| formula | space group | case | method | remark | result |
|---|---|---|---|---|---|
| SrPdAs | Cmcm, No. 63 | - | PBEsol | doubtful | D(E) averaged from about 0.4 eV below to about 0.4 eV above E_F 0.607 states/eV per atom |
| Ca3LaFe4C4 | I4mm | - | PBEsol+SOC | - | D(E) averaged from about 0.4 eV below to about 0.4 eV above E_F 0.768 states/eV per atom |
| Y3Bi5O4 | C2, No. 5 | - | optB86b-vdW | - | D(E) averaged from about 0.4 eV below to about 0.4 eV above E_F 0.350 states/eV per atom |
| Ga3Al3N2Sb4 | P3m1, No. 156 | - | PBEsol | - | D(E) averaged from about 0.4 eV below to about 0.4 eV above E_F 0.247 states/eV per atom |
| AlGa3N2AsSb | Pmm2, No. 25 | - | HSE06 | - | D(E) averaged from about 0.4 eV below to about 0.4 eV above E_F 0.111 states/eV per atom; largest normal-mode wavenumber at the simulation cell's Brillouin-zone center 510.6 cm-1 |
| AuAg2 | C2/m, No. 12 | - | HISS | - | D(E) averaged from about 0.4 eV below to about 0.4 eV above E_F 0.212 states/eV per atom |
| MgCu4P2 | P42/mnm, No. 136 | -0.8% isotropic strain within the (001) plane | PBEsol | - | D(E) averaged from about 0.4 eV below to about 0.4 eV above E_F 0.165 states/eV per atom; ΔE vs. the undeformed cell 0.923 meV atom⁻¹; avg. in-plane stress (+ = tension) -1.377 GPa |
| Ti2TaAlC2 | P63mc, No. 186 | - | r²SCAN+SOC | - | D(E) averaged from about 0.4 eV below to about 0.4 eV above E_F 0.312 states/eV per atom |
| Sc6Sn2SiTe3 | C2/m, No. 12 | - | PBEsol | - | D(E) averaged from about 0.4 eV below to about 0.4 eV above E_F 0.345 states/eV per atom |
| Sc6AsP2S3 | C2/m, No. 12 | - | r²SCAN-L | - | D(E) averaged from about 0.4 eV below to about 0.4 eV above E_F 0.405 states/eV per atom; ΔH_mix relative to Sc2AsS (R-3m) and Sc2PS (R-3m) 1.697 meV atom⁻¹ |
| MnP-type cobalt arsenide | - | - | LDA | - | D(E) averaged from about 0.4 eV below to about 0.4 eV above E_F 0.551 states/eV per atom |
| PtAu | P4/nmm, No. 129 | superlattice with a 4 + 4 repeat | PBEsol | - | D(E) averaged from about 0.4 eV below to about 0.4 eV above E_F 0.836 states/eV per atom |
| TiRhCoNi | Pmmm, No. 47 | - | SOGGA11 | - | D(E) averaged from about 0.4 eV below to about 0.4 eV above E_F 1.098 states/eV per atom; spin polarization near the Fermi level -32.43 %; maximum local spin moment 1.132 μB; ΔH_mix relative to TiRhCo2 (P4/mmm) and TiRhNi2 (P4/mmm) 3.382 meV atom⁻¹ |
| NiBiSe | Pmn21, No. 31 | - | LDA | - | D(E) averaged from about 0.4 eV below to about 0.4 eV above E_F 0.539 states/eV per atom |
| HfAuZn2 | Immm, No. 71 | - | PBEsol | - | D(E) averaged from about 0.4 eV below to about 0.4 eV above E_F 0.476 states/eV per atom; largest normal-mode wavenumber at the simulation cell's Brillouin-zone center 204.6 cm-1 |
| Ba2Ag6SnPb | Amm2, No. 38 | - | HSE06 | - | D(E) averaged from about 0.4 eV below to about 0.4 eV above E_F 0.336 states/eV per atom |